Q: What does SCAN give for Cr5Ge3 (I4/mcm)?
A: The lattice parameter a is 9.635 Å and the c is 4.907 Å.
When it is measured, a = 9.41, c = 4.783 Å (D8_m (W5Si3 type)).

Task: estimate the RPBE result for CY2 electride (R-3m).
Answer: lattice parameter a 3.640 Å and c 18.560 Å
In the lab, it shows a = 3.617, c = 17.96 Å (anti-CdCl2 type).